Calculated properties

## vacancy-compensated Al-doped Pca2₁ Hf0.5Zr0.5O2, Al on 6.25% of cation sites and vacancies on 1.56% of O sites, biaxially strained (+1%) (111) film, one Hf15Zr15Al2O63 special quasi-random supercell, monodomain state, direction 1 the long axis and direction 3 the polar axis, with P measured from fluorite
r2SCAN+rVV10 results
remark: not checked against measurements
piezoelectric stress coefficient e33: -1.24 C/m2
piezoelectric stress coefficient e31: -1.99 C/m2
piezoelectric stress coefficient e32: -1.74 C/m2
piezoelectric stress coefficient e15: -0.33 C/m2
piezoelectric stress coefficient e24: 0.94 C/m2